DFT results

| formula | symmetry | system | functional | remark | calculated minimum direct band gap [eV] | experiment |
|---|---|---|---|---|---|---|
| ZB GaAs | - | - | PBE0@PBE | - | 1.794 | band gap 1.42 eV (cubic, direct) |
| AgTaO3 | Pm-3m | -3% biaxial strain in the (001) plane | GW (G0W0@PBE) | - | 3.539 | - |
| MoSeTe | P-6m2 | -2% isotropic strain within the (0001) plane | GW (G0W0@PBE) | doubtful | 1.059 | - |
| ordered CdSe0.5Te0.5 | P-4m2 | - | DFT-HSE06 | - | 1.227 | - |